| Crystal | Case | Theory | Remark | Result |
|---|---|---|---|---|
| layer of adsorbed O atoms on Ni/Si-terminated NiSi(010) (lattice parameters b < a < c) | A = 1.16 nm² | harmonic free energies on rev-vdW-DF2 | not checked against measurements; rough, and ignores reactions; a lower bound, as no denser layer was counted | equilibrium coverage (200 °C, under 10 Pa of O2) 17.3 per nm²; equilibrium coverage (300 °C, under 10 Pa of O2) 17.3 per nm²; equilibrium coverage (400 °C, under 10 Pa of O2) 17.3 per nm² |
| an adlayer of atomic I on Mo/Si-terminated tetragonal MoSi2(110) | 1.25 nm² cell | harmonic free energies on optB88-vdW//rev-vdW-DF2 | not checked against measurements; rough, and ignores reactions | equilibrium coverage (200 °C, under 10 Pa of I2) 5.6 per nm²; equilibrium coverage (300 °C, under 10 Pa of I2) 5.6 per nm²; equilibrium coverage (400 °C, under 10 Pa of I2) 5.6 per nm² |
| an adlayer of atomic Br on Sc/Si-terminated ScSi(010) (axes c < a < b) | 1.16 nm² cell | harmonic free energies on rev-vdW-DF2 | not checked against measurements; rough, and ignores reactions | equilibrium coverage (200 °C, under 10 Pa of Br2) 6.9 per nm²; equilibrium coverage (300 °C, under 10 Pa of Br2) 6.9 per nm²; equilibrium coverage (400 °C, under 10 Pa of Br2) 6.9 per nm² |
| H overlayer of adatoms on Si-terminated Mo5Si3(110) | A = 1.01 nm² | harmonic free energies on optB88-vdW//rev-vdW-DF2 | not checked against measurements; rough, and ignores reactions | equilibrium coverage (200 °C, under 10 Pa of H2) 1.0 per nm²; equilibrium coverage (300 °C, under 10 Pa of H2) 0.0 per nm²; equilibrium coverage (400 °C, under 10 Pa of H2) 0.0 per nm² |
| an adlayer of atomic F on Hf/N-terminated HfN(100) | 1.03 nm² cell | harmonic free energies on r2SCAN+rVV10//rev-vdW-DF2 | not checked against measurements; rough, and ignores reactions; a lower bound, as no denser layer was counted | equilibrium coverage (200 °C, under 10 Pa of F2) 19.5 per nm²; equilibrium coverage (300 °C, under 10 Pa of F2) 19.5 per nm²; equilibrium coverage (400 °C, under 10 Pa of F2) 19.5 per nm² |